We ran hybrid DFT (HSE06) on a (10-10)-oriented surface of beta-dichromium nitride (8.2-Å-thick slab) and found that its density of states within about 0.2 eV of the Fermi level is 0.421 states/eV per atom.
When neutral Zn_Zr in ZrRh3Zn2 (space group No. 164) (cell size N_atoms = 36) is calculated with hybrid DFT (HSE06), the density of states within about 0.4 eV of the Fermi level is 0.300 states/eV per atom.
We ran HSE03 on a (110)-oriented surface of PdNi4 (space group No. 87) (8.0-Å-thick slab) and found that its calculated band gap is 0.0 eV.
We ran SevenNet-0 (machine-learned potential) on Na4SeS3 (space group No. 156) and found that its volume is 24 Å³ per atom.
We ran hybrid DFT (HSE06) on the (11-20) surface of NaLi2LaP2 (space group P-3m1) (4.3 Å film) and found that its calculated band gap is 1.9 eV.
We ran PET-MAD-S 1.6 (machine-learned potential) on neutral V_Ba in BaAgO2 (space group No. 123) (32-atom cell, chemical potentials of the pure elements) and found that its defect formation energy is 7.7 eV.
We ran DFT-PBEsol on neutral K_Ba in KBa2O6I (space group No. 148) (30-atom cell, chemical potentials of the pure elements) and found that its defect formation energy is 4.4 eV.
When TlHClBr (space group Cm) is calculated with PET-OMAD-S (machine-learned potential), the volume is 34 Å³ per atom.
When a (010)-oriented surface of CrCo5 (space group No. 8) (4.9-Å-thick slab) is calculated with optB88-vdW (remark: doubtful), the density of states within about 0.2 eV of the Fermi level is 1.400 states/eV per atom, the spin polarisation near the Fermi level is -40.67 % and the largest spin moment on one atom is 1.702 μB.
When a (001)-oriented surface of Ca2LaSbO6 (space group No. 14) (8.2-Å-thick slab) is calculated with DFT (r2SCAN) (remark: doubtful: the cells may differ in a second way, such as a distortion that only some of them made, so their differences needn't come from the stated change), the calculated smallest direct gap is 3.724 eV.
We ran MACE-MPA-0 (machine-learned potential) on CuAg2O (space group No. 12) and found that its volume is 14 Å³ per atom.
When Sb_Bi in Pd3Bi2S2 (space group No. 199) (substituted fraction x = 1/8) is calculated with DFT (r2SCAN), the substitution energy is 0.0 eV.
When As_S (next to 2 Au) in LaAuS2 (space group No. 7) (substituted fraction x = 1/16) is calculated with DFT (r2SCAN), the net spin moment of the cell is 1 μB.
When TiTaSe4 (space group No. 2) is calculated with DFT (LDA), the density of states within about 0.4 eV of the Fermi level is 0.509 states/eV per atom.
We ran rev-vdW-DF2 on CoTeO3 (cobalt tellurite) (space group No. 62) (remark: not the ground state) and found that its net moment is 0.6 μB per atom.
When P_Se in CdZn5SeTe5 (space group No. 156) (substituted fraction x = 1/4) is calculated with DFT-PBEsol, the substitution energy is 1.7 eV.
We ran r²SCAN+rVV10 on Li_Mo in alpha-molybdenum trioxide (space group No. 62) (12.5% Li substitution) and found that its mean distance from the doped site to its 4 nearest neighbours is 2.027 Å and its change in volume per atom is 7.511 %.
When In2Sb4Se4Te5 (space group Cm) is calculated with r²SCAN+D3(BJ)-ATM, the energy of formation is -0.3 eV per atom.
When a (100)-oriented surface of HfNbAg (space group No. 129) (8.5-Å-thick slab) is calculated with r²SCAN+SOC (remark: doubtful: it includes the strain energy of another functional's geometry), the surface energy is 2.0 J/m².
When TiSn3S4Te4 (space group No. 8) is calculated with vdW-DF3-opt1, the calculated gap between filled and empty levels is 0.000 eV.
When a slab cut parallel to the (10-10) plane of Rb2O (rubidium oxide) (approximately 14 Å thick, with K on the outermost Rb sites) is calculated with DFT (r2SCAN), the electron affinity is 1.3 eV.
Experiment gives undoped SnI2 (C2/m) a band gap of 2.4 eV. When Te_I (site 2 of 3) in SnI2 (tin(II) iodide) (space group No. 12) (substituted fraction x = 1/18) is calculated with vdW-DF-cx (remark: doubtful: the moment doesn't fit the electron count, so bands are partly filled on this k-mesh), the calculated widest gap near the Fermi level is 1.098 eV and the calculated gap between filled and empty levels is 0.000 eV.
We ran DFT-PBEsol on a neutral Sc vacancy (next to 2 O, 1 P and 3 S) in Sc6P2S3O (space group P-1) (36-atom cell) and found that its density of states within about 0.4 eV of the Fermi level is 0.344 states/eV per atom.
When a (001)-oriented surface of Ta9Nb2 (space group No. 12) (10.9-Å-thick slab) is calculated with HSE12 (remark: doubtful: it includes the strain energy of another functional's geometry), the surface energy is 3.0 J/m².
When Zr2PdGa (space group No. 123) is calculated with SevenNet-l3i5 (machine-learned potential) (remark: doubtful: it relaxed to a cell whose proportions differ from the given one's by over 8%), the bulk modulus is 123 GPa.
When In substituting for Pb in Ca5Pb3 (space group P63/mcm) (1 in 12) is calculated with PET-OMat-S (machine-learned potential), the substitution energy is 0.4 eV.
We ran DFT-PBEsol on a slab cut parallel to the (010) plane of In5P4Sb (parent-cubic {110} orientation, with a thickness of about 11 Å) and found that its calculated band gap is 0.4 eV.
When P substituting for As (next to 4 Y and 2 Zr) in Y3ZrAs4 (space group Cmmm) (1 in 16) is calculated with DFT-PBEsol, the density of states within about 0.4 eV of the Fermi level is 0.261 states/eV per atom.
We ran PBEsol+D3 on CaLaSe2 (space group P4/mmm) and found that its bulk modulus is 68 GPa.
We ran DFT-PBEsol on TaAu4 (space group No. 139) (remark: doubtful: it relaxed to a cell whose proportions differ from the given one's by over 8%) and found that its elastic Debye temperature is 202.1 K.
We ran DFT-PBEsol on As_P in rock-salt indium phosphide (substituted fraction x = 1/27) (remark: doubtful) and found that its density of states within about 0.4 eV of the Fermi level is 0.407 states/eV per atom.
In experiments on Fe5Si3 (P63/mcm), the ordered moment is 1.55 μB (Mn5Si3 type, for Fe, other of two inequivalent Fe sites). When eta-Fe5Si3 is calculated with EV93, the density of states within about 0.4 eV of the Fermi level is 0.837 states/eV per atom, the spin polarisation near the Fermi level is -52.10 % and the largest spin moment on one atom is 1.998 μB.